First-principles data

[LAK on r2SCAN geometries] amorphous InGaZnO4 quenched at 3 K/ps, O atom (bonded to 2 In and 1 Ga; 3.29 Å from the defect) at interstitial H (charge -1; as a hydroxyl; nearest metals Ga at 2.4 Å, Ga at 2.4 Å, In at 2.6 Å, In at 2.7 Å and In at 2.9 Å) (remark: such values missed their lab check; a learned potential made the glass; metals trap two of the electrons, and in HSE06 such forms are almost never as stable as charge +1): oxygen-17 quadrupolar coupling C_Q = 5.16 MHz
[r2SCAN] In-Ga-Zn oxide (amorphous, 4:2:3 metal atomic ratio), O atom (bonded to 2 In and 1 Ga at 1.79 to 2.19 Å), undefected host, quenched structure no. 6 (remark: such values missed their lab check; a learned potential made the glass): oxygen-17 quadrupolar coupling C_Q = -4.35 MHz, EFG tensor asymmetry = 0.75
[r2SCAN] a-In-Ga-O (cation ratio In:Ga = 1:1), O atom (bonded to 2 In and 1 Ga at 1.80 to 2.16 Å), undefected host, quenched structure no. 4 (remark: such values missed their lab check; a learned potential made the glass): oxygen-17 quadrupolar coupling C_Q = 4.50 MHz, EFG tensor asymmetry = 0.82
[r2SCAN] amorphous In2O3, O atom (bonded to 4 In at 2.08 to 2.39 Å), defect-free, quenched sample 4 (remark: such values missed their lab check; a learned potential made the glass): oxygen-17 quadrupolar coupling C_Q = -0.87 MHz, EFG tensor asymmetry = 0.60
[LAK on r2SCAN geometries] In-Ga-Zn oxide (amorphous, 4:1:1 metal atomic ratio), O atom (bonded to 2 In, 1 Ga and 1 Zn; 2.83 Å from the defect) at interstitial H (charge -1; as a hydroxyl; nearest metals Zn at 2.3 Å, In at 2.5 Å, In at 2.6 Å, In at 2.6 Å and In at 2.8 Å) (remark: such values missed their lab check; a learned potential made the glass; it may ionize in a larger cell; metals trap two of the electrons, and in HSE06 such forms are almost never as stable as charge +1): oxygen-17 quadrupolar coupling C_Q = -2.54 MHz
[HSE06 on r2SCAN geometries] In-Ga-Zn oxide (amorphous, 1:3:6 metal atomic ratio), O atom (bonded to 2 Ga and 1 Zn; 3.59 Å from the defect) at interstitial H (charge -1; as a hydroxyl; nearest metals Zn at 2.5 Å, Ga at 2.5 Å, In at 2.6 Å, Zn at 2.6 Å and Zn at 2.9 Å) (remark: such values missed their lab check; a learned potential made the glass; metals trap two of the electrons, and in HSE06 such forms are almost never as stable as charge +1; includes a lasting rearrangement of the glass): oxygen-17 quadrupolar coupling C_Q = 5.44 MHz
[HSE06 on r2SCAN geometries] a-In-Zn-O (cation ratio In:Zn = 1:2), O atom (bonded to 2 In and 2 Zn; 3.30 Å from the defect) at interstitial H (charge -1; as a hydroxyl; nearest metals In at 2.6 Å, Zn at 2.7 Å, In at 2.8 Å, Zn at 2.8 Å and Zn at 2.9 Å) (remark: such values missed their lab check; a learned potential made the glass; metals trap two of the electrons, and in HSE06 such forms are almost never as stable as charge +1; includes a lasting rearrangement of the glass): oxygen-17 quadrupolar coupling C_Q = 1.55 MHz
[LAK on r2SCAN geometries] In-Ga-Zn oxide (amorphous, 10:1:1 metal atomic ratio), O atom (bonded to 4 In; 2.74 Å from the defect) (the higher in coupling of 2 such) at an O vacancy holding one H (charge +1; as H on metal; the missing O was bonded to 4 In; nearest metals In at 2.2 Å, In at 2.2 Å, In at 2.3 Å, In at 2.3 Å and In at 3.4 Å) (remark: such values missed their lab check; a learned potential made the glass): oxygen-17 quadrupolar coupling C_Q = 2.83 MHz
[HSE06 on r2SCAN geometries] a-Ga-Zn-O (cation ratio Ga:Zn = 5:1), O atom (bonded to 3 Ga and 1 Zn at 1.85 to 2.10 Å), undefected host, quenched structure no. 2 (remark: such values missed their lab check; a learned potential made the glass): oxygen-17 quadrupolar coupling C_Q = 3.74 MHz
[HSE06 on r2SCAN geometries] In-Ga-Zn oxide (amorphous, 2:1:1 metal atomic ratio), O atom (bonded to 2 In and 1 Ga; 3.56 Å from the defect) at interstitial H (charge +1; as a hydroxyl; nearest metals In at 2.6 Å, In at 2.8 Å, In at 2.8 Å, In at 3.0 Å and Ga at 3.1 Å) (remark: such values missed their lab check; a learned potential made the glass): oxygen-17 quadrupolar coupling C_Q = -4.61 MHz
[r2SCAN] In-Ga-Zn oxide (amorphous, 2:2:1 metal atomic ratio), O atom (bonded to 2 Ga and 1 Zn at 1.78 to 1.98 Å), undefected host, quenched structure no. 5 (remark: such values missed their lab check; a learned potential made the glass): oxygen-17 quadrupolar coupling C_Q = -4.21 MHz, EFG tensor asymmetry = 0.84
[LAK on r2SCAN geometries] In-Ga-Zn oxide (amorphous, 2:1:2 metal atomic ratio), O atom (bonded to 2 In and 2 Zn; 2.90 Å from the defect) at an O vacancy (charge +2; the missing O was bonded to 2 In and 1 Zn; nearest metals In at 2.3 Å, In at 2.4 Å, Zn at 2.8 Å, In at 2.8 Å and In at 3.1 Å) (remark: such values missed their lab check; a learned potential made the glass): oxygen-17 quadrupolar coupling C_Q = 3.12 MHz
[LAK on r2SCAN geometries] In-Ga-Zn oxide (amorphous, 2:1:3 metal atomic ratio), O atom (bonded to 1 In and 3 Zn; 3.24 Å from the defect) at interstitial H (charge -1; as H on metal; nearest metals In at 1.8 Å, In at 2.5 Å, In at 2.9 Å, In at 3.2 Å and Zn at 3.3 Å) (remark: such values missed their lab check; a learned potential made the glass; usually not the lowest form at this charge): oxygen-17 quadrupolar coupling C_Q = -2.06 MHz
[LAK on r2SCAN geometries] a-In-Ga-O (cation ratio In:Ga = 3:1), O atom (bonded to 4 In; to 4 In and 1 Ga without the defect; 3.04 Å from the defect) at interstitial H (charge -1; as a hydroxyl; nearest metals Ga at 2.5 Å, Ga at 2.5 Å, In at 2.5 Å, In at 2.6 Å and In at 2.7 Å) (remark: such values missed their lab check; a learned potential made the glass; metals trap two of the electrons, and in HSE06 such forms are almost never as stable as charge +1): oxygen-17 quadrupolar coupling C_Q = 3.87 MHz
[HSE06 on r2SCAN geometries] amorphous In-Ga-Zn oxide (In:Ga:Zn = 1:3:2), O atom (bonded to 2 In and 1 Ga at 1.82 to 2.15 Å), defect-free, quenched sample 7 (remark: such values missed their lab check; a learned potential made the glass): oxygen-17 quadrupolar coupling C_Q = 4.95 MHz
[HSE06 on r2SCAN geometries] In-Ga-Zn oxide (amorphous, 1:1:2 metal atomic ratio), O atom (bonded to 2 In and 2 Zn at 1.95 to 2.27 Å), undefected host, quenched structure no. 4 (remark: such values missed their lab check; a learned potential made the glass): oxygen-17 quadrupolar coupling C_Q = 2.70 MHz
[HSE06 on r2SCAN geometries] In-Ga-Zn oxide (amorphous, 1:2:1 metal atomic ratio), O atom (bonded to 2 In and 1 Zn; 2.55 Å from the defect) at interstitial H (charge -1; as a hydroxyl; nearest metals Zn at 2.5 Å, Zn at 2.5 Å, Zn at 2.5 Å, Ga at 3.2 Å and Ga at 3.2 Å) (remark: such values missed their lab check; a learned potential made the glass; metals trap two of the electrons, and in HSE06 such forms are almost never as stable as charge +1; includes a lasting rearrangement of the glass): oxygen-17 quadrupolar coupling C_Q = 5.87 MHz
[r2SCAN] amorphous In-Ga-Zn oxide (In:Ga:Zn = 3:1:2), O atom (bonded to 3 In and 1 Zn; 3.53 Å from the defect) at an O vacancy (charge 0; the missing O was bonded to 3 In; nearest metals In at 1.8 Å, In at 1.8 Å, In at 2.1 Å, Ga at 3.6 Å and Zn at 3.7 Å) (remark: such values missed their lab check; a learned potential made the glass): oxygen-17 quadrupolar coupling C_Q = -1.61 MHz, EFG tensor asymmetry = 0.78
[LAK on r2SCAN geometries] amorphous In-Ga-Zn oxide (In:Ga:Zn = 2:3:1), O atom (bonded to 3 Ga; 2.68 Å from the defect) at interstitial H (charge +1; as a hydroxyl; nearest metals Ga at 2.6 Å, Zn at 2.6 Å, Ga at 2.6 Å, Ga at 2.9 Å and Ga at 3.3 Å) (remark: such values missed their lab check; a learned potential made the glass): oxygen-17 quadrupolar coupling C_Q = 5.33 MHz
[HSE06 on r2SCAN geometries] In-Ga-Zn oxide (amorphous, 1:1:4 metal atomic ratio), O atom (bonded to 4 Zn at 1.95 to 2.01 Å), undefected host, quenched structure no. 1 (remark: such values missed their lab check; a learned potential made the glass; the sign means little, as η is near 1): oxygen-17 quadrupolar coupling C_Q = 2.53 MHz
[r2SCAN] Ga2O3 in the amorphous state, O atom (bonded to 3 Ga; 2.83 Å from the defect) (the higher in coupling of 2 such) at an O vacancy holding one H (charge +1; as H on metal; the missing O was bonded to 3 Ga; nearest metals Ga at 1.8 Å, Ga at 2.0 Å, Ga at 2.9 Å, Ga at 3.0 Å and Ga at 3.4 Å) (remark: such values missed their lab check; a learned potential made the glass): oxygen-17 quadrupolar coupling C_Q = 5.22 MHz, EFG tensor asymmetry = 0.80
[r2SCAN with semicore states] a-Ga-Zn-O (cation ratio Ga:Zn = 1:1), O atom (bonded to 1 Ga and 2 Zn at 1.83 to 1.97 Å) (the lower in coupling of 2 such), undefected host, quenched structure no. 1 (remark: such values missed their lab check; a learned potential made the glass): oxygen-17 quadrupolar coupling C_Q = 3.71 MHz
[HSE06 on r2SCAN geometries] In-Ga-Zn oxide (amorphous, 3:1:1 metal atomic ratio), O atom (bonded to 4 In; to 3 In and 1 Ga without the defect; 2.18 Å from the defect) at an O vacancy holding one H (charge -1; as H on metal; the missing O was bonded to 3 In and 1 Ga; nearest metals Ga at 1.4 Å, In at 2.0 Å, In at 2.5 Å, In at 3.6 Å and Ga at 3.9 Å) (remark: such values missed their lab check; a learned potential made the glass; metals trap two of the electrons, and in HSE06 such forms are almost never as stable as charge +1): oxygen-17 quadrupolar coupling C_Q = 3.64 MHz